DFT results

Task: estimate the DD-PBE0 result for tetragonal MgCdZn₂S₄ (I4̄2m) (+0.75% uniaxial strain along [110]).
Answer: computed min. direct gap 3.500 eV

Task: estimate the GGA-PBEsol result for cubic CaLi₂In (Fm3̄m).
Answer: electronic DOS in a window of about ±0.2 eV centered on the Fermi energy 0.666 states/eV per atom, Fermi-surface average of vF 4.011 10⁵ m/s, free-carrier plasma energy averaged over all directions 4.067 eV and (ρλ)_avg over directions 14.15 10⁻¹⁶ Ω m²

Task: estimate the r²SCAN result for tetragonal Y₄Au₃Zn (P4/mmm).
Answer: wavenumber of the lowest-lying optical phonon at the Brillouin zone centre (negative if imaginary) 41.13 cm⁻¹

Task: estimate the GGA-PBEsol result for orthorhombic MgPt₃O₆ (Cmmm).
Answer: Hill shear modulus 75.23 GPa, Young's modulus (Voigt–Reuss–Hill average) 201.6 GPa, polycrystalline Poisson's ratio ν (Hill average) 0.340, longitudinal acoustic velocity (polycrystalline average) 5.432 km/s and transverse elastic wave velocity in the polycrystal 2.674 km/s

Task: estimate the rSCAN result for cubic Ru₃Rh (Pm3̄m) (remark: doubtful: it includes the strain energy of another functional's geometry).
Answer: enthalpy of mixing ΔH_mix with respect to pure Fm3̄m rhodium and Fm3̄m ruthenium -10.92 meV per atom

Q: What does BEEF-vdW give for Hf4Nb4ZnIn (Cmmm)?
A: The average volume per atom is 19.9 Å³/atom.

Q: What does GFN1-xTB (tight binding) give for tetragonal CSi₉ (I4̄)?
A: The wavenumber of the lowest-lying optical phonon at the Brillouin zone centre (negative if imaginary) is 161.1 cm⁻¹.

Q: What does r²SCAN give for Cd2HgZn2Te5 (R3m)?
A: The electron band mass is 0.07 m_e.